{"formula": "CsKPbO3", "sg": "P21/m", "xc": "DFT (PBEsol)", "calculated energy band gap [eV]": 1.4}
{"formula": "LiBGeO4", "sg": "I-4, tetragonal", "case": "(100) surface, 9.1 Å thick film", "xc": "HSE06@PBE", "calculated energy band gap [eV]": 5.1}